[r2SCAN with HSE06 band edges] Suzuki phase Na6CdCl8, cadmium-site lithium (Li_Cd): unpaired electrons (charge +1) = 0.00, unpaired electrons (charge 0) = 1, unpaired electrons (charge -1) = 0.00
[r2SCAN+rVV10 with HSE06 band edges] rhombohedral CdInSbTe (R3m), indium-site manganese (Mn_In): unpaired electrons (charge 0) = 4, unpaired electrons (charge -1) = 5
[r2SCAN with HSE06 band edges] Mg3BN3 (P63/mmc), B on N's site, site 4e at 0 0 0.08 (remark: further charges may be stable): unpaired electrons (charge 0) = 2, unpaired electrons (charge -1) = 1, unpaired electrons (charge -2) = 0.00
[r2SCAN+rVV10 with HSE06 band edges] monoclinic C6H11N3 (C2/c), hydrogen vacancy (V_H), site 8f at 0.25 0.42 0.23: unpaired electrons (charge +1) = 0.00, unpaired electrons (charge 0) = 1, unpaired electrons (charge -1) = 0.00